{"formula": "monoclinic AuAg₇Ca₂P₄", "sg": "No. 6", "xc": "r2SCAN meta-GGA", "remark": "doubtful: the cell and its end members may not have kept one structure", "energy of mixing from CaAg4P2 and CaAu4P2 in the P42/mnm structure [meV/atom]": -4.234}